DFT results

* Ti(CH3)2Cp2 adsorbed on Si-terminated C54-TiSi2(111) precovered with 3.9 N(CH3)2 per nm², surface cell area 1.82 nm²: rev-vdW-DF2 (remark: the search may have missed a lower arrangement of the layer) q_Bader(ads) -0.01 e, ΔΦ_ads 0.19 eV, highest adsorbate normal-mode frequency (harmonic approximation) 3166 cm-1